substitutional La on the Al site at the 180° domain wall lying in the (11-20) plane of wurtzite AlN, the armchair inversion boundary, charge 0, one defect per 107 Å² of wall by HSE06 on r2SCAN+rVV10 geometries (remark: not checked against measurements; a deeper place may be missing) → defect–domain-wall binding energy (positive = attractive) 0.048 eV
V_O at the 180° (100) DW in polar o-phase Hf0.5Zr0.5O2 (Pca2_1), with the tetragonal pattern reversed and the polar layers in register, cations ordered in planes that alternate along c, charge +2, defect at (0.25, 0.75, 0.25) of the non-polar parent's cell, 3-fold O site, one defect per 51 Å² of wall by r2SCAN on r2SCAN+rVV10 geometries (remark: not checked against measurements; the wall slides freely from some places; the wall is held partway through a step, so it depends on the defects' spacing; uncorrected for its images' field, which can attract the wall) → defect–domain-wall binding energy (positive = attractive) 1.135 eV